Computed values

compound & space group & system & experiment & functional & remark & result \\
\hline
Al4 Ga1 N5 & I4/m & uniaxial strain ε = +0.5% along [001] & - & WC & - & computed smallest valence-to-conduction band gap at the same k-point 3.669 eV \\
CaBiS3 & C2/m & on the lattice of CaBiSe3 & - & HSE & doubtful: it relaxed to a cell whose proportions differ from the given one's by over 8% & lowest Γ-point phonon frequency excluding acoustic modes (imaginary reported as negative) -61.70 cm-1 \\
Al1 Mo1 N1 Si1 & P6_3mc & - & - & GGA-PBEsol & without LO-TO splitting & top zone-centre optical mode 449 cm-1 \\
Al2 As4 B1 Ga1 & Amm2 & - & - & AK13 & - & average electron effective mass 0.20 m_e \\
I5 K2 Li3 & C2/m & - & - & GGA-PBEsol & without LO-TO splitting & top zone-centre optical mode 317 cm-1 \\
As5 Ga4 In1 & I-4m2 & - & Ga0.8In0.2As (alloy, F-43m): band gap = 1.13 eV (film, 300 K, direct, epitaxial single crystal on (100) GaAs, n = 1e17 to 1e18 cm-3, electroreflectance) & GGA-PBEsol & doubtful: the gap is so narrow that the bands may be crossed or inverted & computed smallest valence-to-conduction band gap at the same k-point 0.140 eV \\
Al1 B1 N2 & Pmc2_1 & +1% biaxial strain in (001), no Poisson relaxation & - & HSE & - & computed smallest valence-to-conduction band gap at the same k-point 5.926 eV \\
Ag2 Br6 Pd1 & P-31m & - & - & r²SCAN & - & V/N 25.8 Å³ per atom \\
SrPbCdO2Br2 & Cm & - & - & GGA-PBEsol & - & static dielectric constant κ 14.4 \\
osbornite (titanium nitride) & - & under biaxial strain of -2% in the (111) plane & - & PET-MAD-S 1.6 (machine-learned potential) & - & lowest Γ-point phonon frequency excluding acoustic modes (imaginary reported as negative) 555.9 cm-1 \\
Au1 I1 O2 Sr2 & R-3m & - & - & MACE-MPA-0 (machine-learned potential) & - & Voigt–Reuss–Hill shear modulus 14.76 GPa; aggregate Young's modulus Y (VRH) 39.43 GPa; elastic stiffness constant C11 65.63 GPa; elastic stiffness constant C12 33.00 GPa; elastic stiffness constant C13 24.76 GPa; elastic stiffness constant C33 64.30 GPa \\
SnHf2SiO8 & P2/m & - & - & HSE & - & V/N 11.2 Å³ per atom \\
NbVFe & Imma & - & - & rMS-RPBEl & - & formation energy per atom -0.12 eV per atom \\
In1 Sc8 Zn1 Zr2 & I4/mmm & - & - & GGA-PBEsol & - & near-Fermi-level density of states (DOS, window half-width ≈ 0.4 eV) 1.298 states/eV per atom; Voigt–Reuss–Hill shear modulus 37.51 GPa; aggregate Young's modulus Y (VRH) 95.00 GPa; elastic stiffness constant C11 98.93 GPa; elastic stiffness constant C12 43.31 GPa; elastic stiffness constant C13 57.92 GPa \\
L10 CoPt & - & uniaxial strain ε = -1% along [001] & - & r²SCAN & - & mean transverse strain ε_trans 0.303 % \\
Ba1 O3 Pd1 & P6_3/mmc & - & - & PBEsol+DMFT & - & largest screened d-shell local moment in the paramagnetic phase 0.000 μB; largest instantaneous d-electron local moment 1.109 μB \\
Ag3 Rb1 Te2 & P-3m1 & under biaxial strain of -0.8% in the (0001) plane & - & r²SCAN & without LO-TO splitting & top zone-centre optical mode 225 cm-1 \\
MgZn5S4Te2 & Cm & - & - & GGA-PBEsol & - & average electron effective mass 0.15 m_e \\
Rh1 W1 & P4/mmm & - & - & GGA-PBEsol & - & formation energy per atom -0.19 eV per atom \\
Zr4InN2S & P-6m2 & on the lattice of Zr4InC2S & - & r²SCAN & - & resistivity ρ at 300 K 41.0 micro-ohm cm \\
RbK2H2F & I4/mmm & +1.5% biaxial strain in the (001) plane, other dimensions held & - & HSE & - & computed smallest valence-to-conduction band gap at the same k-point 4.917 eV \\
Al1 As2 Ga6 P5 & R3m & - & - & GGA-PBEsol & - & transverse elastic wave velocity in the polycrystal 3.389 km/s; θD^el 406.9 K \\
O1 S3 Si2 & C2 & - & - & HSE & - & computed band gap Eg 4.49 eV \\
Ag8 Al1 & I4/mmm & +3% biaxial strain in (110), no Poisson relaxation & - & EAM (force field) & - & elastic strain energy 17.60 meV atom⁻¹; average in-plane normal stress (+ tensile, − compressive) 5.013 GPa \\